Simulation summary

crystal; symmetry; method; computed band gap Eg [eV]
Ti₂PbBaO₆; P4mm; DFT-r2SCAN; 2.10